Simulation summary

* ZnCo8 in I4/mmm: r²SCAN ρ_calc 8.96 g/cc, E_hull (compound itself excluded from the hull) 32 meV per atom, crystal binding energy relative to isolated atoms 4.35 eV per atom, N(EF) 0.60 per eV per atom
* TiMgBi2O6 in R3: r2SCAN+rVV10 ΔHf -2.32 eV per atom
* α-Be17Ti2: r²SCAN bulk modulus B0 130 GPa
* Fe2W(105) surface in I4/mmm: r²SCAN WF 4.36 eV
* Ga6Mn2Zr3(102) surface in Pmmn: r²SCAN surface energy γ 1.58 J m-2
* antiperovskite Ca3SnO in Pm-3m: r2SCAN+rVV10 ρ_calc 3.83 g/cc, E_hull (compound itself excluded from the hull) -68 meV per atom, crystal binding energy relative to isolated atoms 4.44 eV per atom
* Ir2Si3(11-26) surface in R-3c: r²SCAN surface energy γ 1.24 J m-2
* umangite (Cu3Se2): PBEsol ρ_calc 6.90 g/cc, E_hull (compound itself excluded from the hull) -24 meV per atom, N(EF) 1.03 per eV per atom [lab value: density 6.59 g/cm³ (umangite, X-ray density)]